We ran r²SCAN on HfZr$_4$TiN$_6$ (hafnium zirconium titanium nitride) [P4mm] and found that its lattice parameter along the a axis is 3.204 Å and its c-axis lattice parameter is 13.60 Å.
When Cd substituting for In (site 1 of 2) in Pd12In3Sn [P4/mmm] (1 in 6) is calculated with r²SCAN, the lattice parameter along the a axis is 4.003 Å, the c-axis lattice parameter is 15.96 Å, the average nearest-neighbor distance at the 12-coordinate dopant site is 2.833 Å and the change in average atomic volume is -0.073 %.
We ran r²SCAN on Au$_\text{Mg}$ (site 5 of 5) in Mg-In compound Mg$_5$In [C2] (1 out of 50) and found that its lattice parameter along the a axis is 3.211 Å, its cell parameter along the b axis is 16.45 Å, its c-axis lattice parameter is 5.087 Å, its average nearest-neighbor distance at the 12-coordinate dopant site is 3.106 Å and its change in average atomic volume is -0.830 %.
When Pt$_\text{Rh}$ (site 1 of 2) in Mo-Rh compound MoRh$_2$ [Pnma] (1 out of 16) is calculated with r²SCAN, the lattice parameter along the a axis is 4.752 Å, the cell parameter along the b axis is 4.351 Å, the c-axis lattice parameter is 8.274 Å, the average nearest-neighbor distance at the 12-coordinate dopant site is 2.739 Å and the change in average atomic volume is 0.418 %.